| Crystal | Functional | Remark | Single-path hopping rate in the second most favorable direction at 25 °C [s⁻¹] | Single-path hopping rate in the second most favorable direction at 100 °C [s⁻¹] | Single-path hopping rate in the second most favorable direction at 250 °C [s⁻¹] | Single-path hopping rate in the second most favorable direction at 400 °C [s⁻¹] |
|---|---|---|---|---|---|---|
| single Mo atom adsorbed on W(100) | transition-state theory on PBEsol with r2SCAN+rVV10's prefactor | the same calculation in r2SCAN+rVV10 missed its lab check on barriers | 1.8e-29 | 3.8e-21 | 1.2e-11 | 2.1e-06 |
| single Mo atom adsorbed on Cu(110) | transition-state theory on r2SCAN+rVV10 | this method missed its lab check on barriers; the adatom is metastable, as it's lower once it enters or rearranges the surface; functionals disagree on its spin | 9.2e-10 | 2e-05 | 1.7 | 960 |